First-principles data

## Ge3Si [Pmma], +1.5% biaxial strain in the (010) plane
PET-MAD-S 1.6 (machine-learned potential) results
remark: without LO-TO splitting
highest phonon wavenumber at q = 0 (without LO–TO splitting): 384 cm^-1